First-principles data

Compound, Space group, Case, Theory, Remark, Result
skutterudite PrRu₄P₁₂, -, -, PBEsol, -, electronic DOS in a window of about ±0.4 eV centered on the Fermi energy 0.541 states/eV per atom; spin polarisation near the Fermi level 64.83 %; maximum spin magnetic moment on a single atom 1.796 μB
In₄AlN₅, R3m, "selenium at the nitrogen position (Se_N) (site 5 of 5), substitution level 1/15", MACE-MPA-0 (machine-learned potential), -, substitutional energy 0.28 eV
Ag₇Al, P1̄, "neutral hydrogen interstitial defect (Hᵢ), 24-atom host supercell, Ag-rich regime", SevenNet-l3i5 (machine-learned potential), -, defect formation enthalpy ΔHf 0.53 eV
Ti₂AlN MAX phase, -, "fluorine at the nitrogen position (F_N), substitution level 1/8", HSE06, -, substitutional energy 1.44 eV
Ta2AlO6, P42/mnm, "(001) surface, 17.9 Å film", HSE06, -, calculated electronic band gap 1.87 eV
Li₂RaSnSe₄, I4̄2m, -, HSE06, -, volume per atom 28.1 Å^3/atom
Ba₃ZrFe₂O₉, P3̄m1, -, HSE06, -, formation enthalpy -2.45 eV atom⁻¹
FeRhPd, P4/nmm, "(110) surface, 3.8 Å film", HSE12, doubtful, E_vac − EF 4.42 eV